Calculations on the Li–O complex (Li_Ga–O_N) in Ga1 N1 (charge 0, spin 1/2, about Cs symmetry, nucleus: Ga with 4 N at 1.93 to 1.95 Å, 1.94 Å from the atom with the most spin) with r2SCAN on HSE06 geometries (remark: the isotropic part lacks core polarization; in a test radical the isotropic part was over 25% off the all-electron value) yield an isotropic hyperfine parameter a(⁶⁹Ga) of -97.8 MHz and an axial hyperfine coupling constant b of ⁶⁹Ga (with A∥ = a + 2b) of -0.98 MHz.
With r2SCAN on HSE06 geometries, we obtain for the Ti–vacancy complex (Ti_Ga–v_Ga) in monoclinic Ga₂O₃ (charge +1, spin 1/2, on the Ga site with 4 O at a mean 1.84 Å and the Ga site with 4 O at a mean 1.84 Å, about C2 symmetry, nucleus: Ga with 6 O at 1.91 to 2.09 Å, 4.48 Å from the atom with the most spin, mean of 2 alike) (remark: the ground state is unsure; may be spin-contaminated; the isotropic part lacks core polarization; in a test radical the isotropic part was over 25% off the all-electron value) an isotropic hyperfine parameter a(⁶⁹Ga) of 36.2 MHz and an axial hyperfine coupling constant b of ⁶⁹Ga (with A∥ = a + 2b) of -0.21 MHz.
With DFT-HSE06, we obtain for the Si–vacancy complex (Si_As–v_As) in As1 Ga1 (charge +1, spin 1/2, about Cs symmetry, nucleus: Ga with 3 As at 2.45 to 2.46 Å, with the most spin) (remark: this charge is never the stable one; the isotropic part lacks core polarization) an isotropic hyperfine parameter a(⁶⁹Ga) of 787 MHz and an axial hyperfine coupling constant b of ⁶⁹Ga (with A∥ = a + 2b) of 70.0 MHz.
Calculations on P on Ga's site in zinc-blende GaP in F-43m (charge +1, spin 1/2, about C3v symmetry, nucleus: Ga with 4 P at 2.34 to 2.39 Å, 6.14 Å from the atom with the most spin, mean of 3 alike) with r2SCAN on HSE06 geometries (remark: the isotropic part lacks core polarization; in a test radical the isotropic part was over 25% off the all-electron value) yield an isotropic hyperfine parameter a(⁶⁹Ga) of 45.6 MHz and an axial hyperfine coupling constant b of ⁶⁹Ga (with A∥ = a + 2b) of 2.51 MHz.